DFT results

a-Ga-Zn-O (cation ratio Ga:Zn = 1:2), Zn atom (bonded to 3 O and 1 H; to 4 O without the defect; 1.92 Å from the defect) at an O vacancy holding two H (charge 0; as two H on metals; the missing O was bonded to 1 Ga and 3 Zn; nearest metals Zn at 2.0 Å, Ga at 2.2 Å, Zn at 2.3 Å, Zn at 2.3 Å and Ga at 3.3 Å) by HSE06 on r²SCAN geometries (remark: such values missed their lab check; a learned potential made the glass) -> ⁶⁷Zn quadrupolar coupling constant C_Q 38.7 MHz
a-Ga-Zn-O (cation ratio Ga:Zn = 1:5), Zn atom (bonded to 4 O; 3.96 Å from the defect) (the lower in coupling of 2 such) at an O vacancy (charge +2; the missing O was bonded to 1 Ga and 3 Zn; nearest metals Zn at 2.3 Å, Zn at 2.4 Å, Zn at 2.5 Å, Ga at 3.1 Å and Zn at 3.4 Å) by HSE06 on r²SCAN geometries (remark: such values missed their lab check; a learned potential made the glass; includes a lasting rearrangement of the glass) -> ⁶⁷Zn quadrupolar coupling constant C_Q 18.7 MHz
a-In-Zn-O (cation ratio In:Zn = 1:2), Zn atom (bonded to 4 O; to 5 O without the defect; 2.68 Å from the defect) at an O vacancy holding one H (charge +1; as H on metal; the missing O was bonded to 3 In and 2 Zn; nearest metals Zn at 1.9 Å, In at 2.1 Å, In at 2.5 Å, In at 2.7 Å and Zn at 2.7 Å) by r2SCAN (remark: such values missed their lab check; a learned potential made the glass) -> ⁶⁷Zn quadrupolar coupling constant C_Q 9.9 MHz, electric-field-gradient (EFG) asymmetry η 0.46